{"formula": "CuAgSbO3", "sg": "Pc", "case": "at 10 GPa", "xc": "r2SCAN meta-GGA", "volume [Å³ per atom]": 12}